Simulation summary

Pu2 Rb3 S6 Y1 [#12] / HSE06 / calculated minimum vertical gap between the valence and conduction bands: 2.68 eV